Simulation summary

formula & space group & theory & volume [Å³ per atom] \\
\hline
nickel chromium fluoride (NiCrF6) & Fm-3m, no. 225 & r2SCAN+U & 13.8 \\